[harmonic transition-state theory on optB88-vdW//rev-vdW-DF2] the reaction CCHCHCHC* → CHCHCHC* + C* on Ir(111) (remark: the same calculation in rev-vdW-DF2 missed its lab check on barriers): log10 of the forward rate constant in s⁻¹ at 200 °C = -5.1, log10 of the forward rate constant in s⁻¹ at 300 °C = -2.1, log10 of the forward rate constant in s⁻¹ at 400 °C = 0.1, log10 of the reverse reaction rate per site in s⁻¹ at unit coverages and 300 °C = 4.6
[harmonic transition-state theory on optB88-vdW//rev-vdW-DF2] the reaction SiHCl3* → SiHCl2* + Cl* on Si/Ti-terminated C54-TiSi2(131) (axes a < b < c) (remark: the same calculation in rev-vdW-DF2 missed its lab check on barriers): log10 of the forward rate constant in s⁻¹ at 200 °C = 10.8, log10 of the forward rate constant in s⁻¹ at 300 °C = 11.1, log10 of the forward rate constant in s⁻¹ at 400 °C = 11.4, log10 of the reverse reaction rate per site in s⁻¹ at unit coverages and 300 °C = -7.9, log10 of the reactive sticking probability at 300 °C = 0.0
[harmonic transition-state theory on optB88-vdW//rev-vdW-DF2] reaction Ru(acac)3* + O* → Ru(acac)2* + CH3C(O)2CHC(CH3)O* on Ru(0001), acac: acetylacetonate (remark: the same calculation in rev-vdW-DF2 missed its lab check on barriers; an adsorbed state has a lower form, perhaps behind a barrier; the saddle is only one stage's, and another may be higher; a lower minimum lies just before the saddle; DFT didn't follow the whole path): log10 k_fwd (s⁻¹ per site, unit coverages) at 200 °C = 2.2, log10 k_fwd (s⁻¹ per site, unit coverages) at 300 °C = 4.1, log10 k_fwd (s⁻¹ per site, unit coverages) at 400 °C = 5.4
[harmonic transition-state theory on RPBE//rev-vdW-DF2] cleavage of hydrogen from surface-bound CH2CC, with CHCC and H both staying adsorbed, on Al3Ta(110) terminated by aluminum: log10 of the forward rate constant in s⁻¹ at 200 °C = 1.3, log10 of the forward rate constant in s⁻¹ at 300 °C = 3.4, log10 of the forward rate constant in s⁻¹ at 400 °C = 4.8, log10 of the reverse reaction rate per site in s⁻¹ at unit coverages and 300 °C = 2.1
[harmonic transition-state theory on optB88-vdW//rev-vdW-DF2] cleavage of hydrogen from surface-bound N(CH3)2, with CH3NCH2 and H both staying adsorbed, on TaSi2(10-12) terminated by silicon (remark: the same calculation in rev-vdW-DF2 missed its lab check on barriers): log10 of the forward rate constant in s⁻¹ at 200 °C = -0.9, log10 of the forward rate constant in s⁻¹ at 300 °C = 1.7, log10 of the forward rate constant in s⁻¹ at 400 °C = 3.5, log10 of the reverse reaction rate per site in s⁻¹ at unit coverages and 300 °C = 2.8
[harmonic transition-state theory on rev-vdW-DF2] CN_ad → C_ad + N_ad on the (211) surface of Rh (remark: this method missed its lab check on barriers): log10 of the forward rate constant in s⁻¹ at 200 °C = -4.0, log10 of the forward rate constant in s⁻¹ at 300 °C = -1.0, log10 of the forward rate constant in s⁻¹ at 400 °C = 1.0, log10 of the reverse reaction rate per site in s⁻¹ at unit coverages and 300 °C = -1.5
[harmonic transition-state theory on r2SCAN+rVV10//rev-vdW-DF2] reaction of adsorbed Ti(CH3)F3 with adsorbed H to form adsorbed TiF3 and adsorbed CH4 on the Al-terminated (110) facet of Al3Ti (remark: the same calculation in rev-vdW-DF2 missed its lab check on barriers): log10 k_fwd (s⁻¹ per site, unit coverages) at 200 °C = 3.6, log10 k_fwd (s⁻¹ per site, unit coverages) at 300 °C = 5.4, log10 k_fwd (s⁻¹ per site, unit coverages) at 400 °C = 6.6
[harmonic transition-state theory on rev-vdW-DF2] the reaction CH3N* → CH2N* + H* on Co(0001) (remark: this method missed its lab check on barriers): log10 of the forward rate constant in s⁻¹ at 200 °C = 6.3, log10 of the forward rate constant in s⁻¹ at 300 °C = 7.4, log10 of the forward rate constant in s⁻¹ at 400 °C = 8.2, log10 of the reverse reaction rate per site in s⁻¹ at unit coverages and 300 °C = 7.5
[harmonic transition-state theory on RPBE//rev-vdW-DF2] MoO2Cl2(a) → MoOCl2(a) + O(a) on the Mo(110) surface with a preadsorbed zinc density of 14.3 atoms/nm², 1.12 nm² cell (remark: may be too fast, as any rise to the separated fragments isn't counted): log10 of the forward rate constant in s⁻¹ at 200 °C = -2.9, log10 of the forward rate constant in s⁻¹ at 300 °C = -0.2, log10 of the forward rate constant in s⁻¹ at 400 °C = 1.7, log10 of the reactive sticking probability at 300 °C = -17.9
[harmonic transition-state theory on r2SCAN+rVV10//rev-vdW-DF2] MoCl5* → MoCl4* + Cl* on the Mo/N-terminated β-Mo2N(001) surface (remark: the same calculation in rev-vdW-DF2 missed its lab check on barriers; may include the slab's own magnetism; it probably has a faster way to split): log10 of the forward rate constant in s⁻¹ at 200 °C = 9.4, log10 of the forward rate constant in s⁻¹ at 300 °C = 10.0, log10 of the forward rate constant in s⁻¹ at 400 °C = 10.4, log10 of the reverse reaction rate per site in s⁻¹ at unit coverages and 300 °C = -0.5, log10 of the reactive sticking probability at 300 °C = 0.0
[harmonic transition-state theory on optB88-vdW//rev-vdW-DF2] decomposition of chemisorbed or physisorbed CHOH to surface-bound COH and H on Al/Ir-terminated IrAl(110) (remark: the same calculation in rev-vdW-DF2 missed its lab check on barriers): log10 of the forward rate constant in s⁻¹ at 200 °C = 2.4, log10 of the forward rate constant in s⁻¹ at 300 °C = 4.2, log10 of the forward rate constant in s⁻¹ at 400 °C = 5.6, log10 of the reverse reaction rate per site in s⁻¹ at unit coverages and 300 °C = 1.4
[harmonic transition-state theory on RPBE//rev-vdW-DF2] ALD surface step Ti(CH3CH(CH3)O)* → Ti* + CH3CH(CH3)O* on the N/Ti-terminated TiN(100) slab: log10 of the forward rate constant in s⁻¹ at 200 °C = -3.2, log10 of the forward rate constant in s⁻¹ at 300 °C = -0.4, log10 of the forward rate constant in s⁻¹ at 400 °C = 1.5, log10 of the reverse reaction rate per site in s⁻¹ at unit coverages and 300 °C = 9.7
[harmonic transition-state theory on optB88-vdW//rev-vdW-DF2] cleavage of iodine from surface-bound MoI2, with MoI and I both staying adsorbed, on Mo3Si(110) terminated by silicon (remark: the same calculation in rev-vdW-DF2 missed its lab check on barriers): log10 of the forward rate constant in s⁻¹ at 200 °C = 7.7, log10 of the forward rate constant in s⁻¹ at 300 °C = 8.6, log10 of the forward rate constant in s⁻¹ at 400 °C = 9.2, log10 of the reverse reaction rate per site in s⁻¹ at unit coverages and 300 °C = 12.1
[harmonic transition-state theory on rev-vdW-DF2] the reaction SiFN(CH3)2* → N(CH3)2* + SiF* on Si-terminated hexagonal MoSi2(10-11) (remark: this method missed its lab check on barriers; no saddle was found on the path): log10 of the forward rate constant in s⁻¹ at 200 °C = 8.1, log10 of the forward rate constant in s⁻¹ at 300 °C = 9.2, log10 of the forward rate constant in s⁻¹ at 400 °C = 10.0, log10 of the reverse reaction rate per site in s⁻¹ at unit coverages and 300 °C = 9.0
[harmonic transition-state theory on rev-vdW-DF2] cleavage of fluorine from surface-bound SiF2N(CH3)2, with SiFN(CH3)2 and F both staying adsorbed, on NiSi2(111) terminated by silicon (remark: this method missed its lab check on barriers): log10 of the forward rate constant in s⁻¹ at 200 °C = 5.2, log10 of the forward rate constant in s⁻¹ at 300 °C = 6.6, log10 of the forward rate constant in s⁻¹ at 400 °C = 7.5, log10 of the reverse reaction rate per site in s⁻¹ at unit coverages and 300 °C = 5.8
[harmonic transition-state theory on RPBE//rev-vdW-DF2] the reaction CH3CH(CH2)NCHCNC* → CH3C(CH2)NCHCNC* + H* on Ni-terminated δ-Ni2Si(100) (axes b < a < c): log10 of the forward rate constant in s⁻¹ at 200 °C = 5.5, log10 of the forward rate constant in s⁻¹ at 300 °C = 6.8, log10 of the forward rate constant in s⁻¹ at 400 °C = 7.7, log10 of the reverse reaction rate per site in s⁻¹ at unit coverages and 300 °C = 6.2
[harmonic transition-state theory on rev-vdW-DF2] the reaction Hf(NH2)I2* → HfI2* + NH2* on Hf/N-terminated HfN(100) (remark: this method missed its lab check on barriers): log10 of the forward rate constant in s⁻¹ at 200 °C = 1.3, log10 of the forward rate constant in s⁻¹ at 300 °C = 3.3, log10 of the forward rate constant in s⁻¹ at 400 °C = 4.8
[harmonic transition-state theory on r2SCAN+rVV10//rev-vdW-DF2] decomposition of chemisorbed or physisorbed CH3C(CH2)CH3 to surface-bound CH3C(CH)CH3 and H on Al/Co-terminated CoAl(110) (remark: the same calculation in rev-vdW-DF2 missed its lab check on barriers; the slab's lower magnetic state isn't used): log10 of the forward rate constant in s⁻¹ at 200 °C = 10.7, log10 of the forward rate constant in s⁻¹ at 300 °C = 11.2, log10 of the forward rate constant in s⁻¹ at 400 °C = 11.6, log10 of the reverse reaction rate per site in s⁻¹ at unit coverages and 300 °C = 8.2, log10 of the reactive sticking probability at 300 °C = 0.0
[harmonic transition-state theory on rev-vdW-DF2] the reaction CH3CCHC(CH2)O* → CH3CCHCCH2* + O* on Al-terminated θ-CuAl2(001) (remark: this method missed its lab check on barriers): log10 of the forward rate constant in s⁻¹ at 200 °C = 3.7, log10 of the forward rate constant in s⁻¹ at 300 °C = 5.5, log10 of the forward rate constant in s⁻¹ at 400 °C = 6.8, log10 of the reverse reaction rate per site in s⁻¹ at unit coverages and 300 °C = -6.4
[harmonic transition-state theory on optB88-vdW//rev-vdW-DF2] surface reaction CH3C(CH3)NC(ads) → CH3C(CH2)NC(ads) + H(ads) on Ni/Si-terminated NiSi(111) with 13.0 Si adatoms per nm², 1.16 nm² cell (remark: the same calculation in rev-vdW-DF2 missed its lab check on clean surfaces' barriers): log10 of the forward rate constant in s⁻¹ at 200 °C = 5.1, log10 of the forward rate constant in s⁻¹ at 300 °C = 6.3, log10 of the forward rate constant in s⁻¹ at 400 °C = 7.2